gallium(III) nitride (GaN), cadmium atom occupying a gallium lattice site neighboring a tin atom occupying a gallium lattice site, charge +1, spin 1/2, about Cs symmetry, nucleus: Cd with 4 N at 2.13 to 2.25 Å, part of the defect, 2.25 Å from the atom with the most spin / r²SCAN on HSE06 geometries (remark: the isotropic part lacks core polarization) / isotropic part of the hyperfine interaction with cadmium-111 274 MHz / ¹¹¹Cd dipolar hyperfine constant A$_{dip}$ (A∥ = A$_{iso}$ + 2A_dip) -35.6 MHz
gallium(III) phosphide (GaP), cadmium atom occupying a gallium lattice site neighboring a cadmium atom occupying a gallium lattice site, charge -1, spin 1/2, about C2v symmetry, nucleus: Cd with 4 P at 2.48 to 2.52 Å, part of the defect, 2.52 Å from the atom with the most spin, mean of 2 alike / HSE06 (remark: the isotropic part lacks core polarization) / isotropic part of the hyperfine interaction with cadmium-111 135 MHz / ¹¹¹Cd dipolar hyperfine constant A$_{dip}$ (A∥ = A$_{iso}$ + 2A_dip) -26.7 MHz